Simulation summary

Compound  Symmetry  Theory  ΔH_mix relative to HfN (Fm-3m) and HfC (Fm-3m) [meV atom⁻¹]
cubic Hf4C3N  #221  WC  -51.67